formula, space group, case, functional, result
VOs3B8, P63/mmc, -, r²SCAN, ρ(300 K) 11 μΩ cm
beryllium silicon nitride (BeSiN₂), P4̄m2, (113) facet, r²SCAN+rVV10, γ_surf 3.4 J m-2
La₃RuN₅, P4/ncc, -, r²SCAN+rVV10, volume 15 Å³/atom
nickelic oxide (Ni₂O₃), C2/m, -, r²SCAN+U, net magnetic moment μ 0.0 Bohr magnetons per atom
CaBe₂P₂O₈, P3̄, temperature: 300, "Boltzmann equation in PET-MAD, on a structure that the potential relaxed and DFT didn't", "relative coherence contribution to the lattice thermal conductivity at 300 K (BTE, machine-learned potential) 2.56 %; τ_4ph⁻¹/τ_tot⁻¹ for heat-carrying phonons at T = 300 K (machine-learned potential, Boltzmann equation) 5.0 %; phonon mean free path at 50% cumulative lattice thermal conductivity at 300 K (BTE, machine-learning potential) 25.7 nm; aa component of the lattice thermal conductivity tensor at 300 K (phonon Boltzmann equation, ML interatomic potential) 11.59 W/m·K; BTE-calculated LTC along the b axis at 300 K using a machine-learning force field (MLFF) 11.59 W/m·K; lattice contribution to the c-axis thermal conductivity at 300 K from Boltzmann transport theory with a machine learning potential (MLP) 8.28 W/m·K"
Zr₅Pb₂Te, Cmcm, (130) facet, r²SCAN+rVV10, WF 4.3 eV
SrI₂·6H₂O, P321, (101̄0) facet, r²SCAN+rVV10, γ_surf 0.2 J m-2
Mo₂MnB₂, P4/mbm, -, r²SCAN, max. atomic moment 2.75 Bohr magnetons; magnetisation μ_0M 0.00 T; unsigned degree of spin polarisation at E_F 0.00 %; energy change from FM to the most stable non-FM ordering -20 meV per magnetic atom
LiAg2SbSeS3, P1, -, r²SCAN, G-modulus 12 GPa; Young's modulus 34 GPa
W2RhPt3, Pmn21, -, "the Boltzmann equation for a metal (r²SCAN, scaled by Ziman's formula, with PBEsol's spin-orbit correction)", "ρ_ph(77 K) from Ziman's formula (r2SCAN, with any SOC correction) 11.86 μΩ cm"
dipotassium ditungstate (K₂W₂O₇), P2₁/c, -, r²SCANh, computed bandgap energy 3.7 eV
LiNi₁₂O₁₃, R3̄m, -, r²SCAN, volume 9 Å³/atom
phenakite (beryllium orthosilicate), -, (213̄1) facet, r²SCAN, γ_surf 1.4 J m-2
2H-tungsten sulfide selenide, -, temperature: 300, r²SCAN+rVV10, c-axis lattice thermal conductivity at 300 K from the Boltzmann transport equation with r2SCAN 3.24 W/m·K; isotope effect P = κ_pure/κ_nat − 1 on the lattice thermal conductivity at 300 K in vdW-corrected r2SCAN 7.7 %
Y₂Re₃In, R3̄m, -, revTPSS, net magnetic moment μ 0.0 Bohr magnetons per atom
potassium trichlorocadmate (KCdCl₃), Pnma, -, HSE, computed bandgap energy 5.1 eV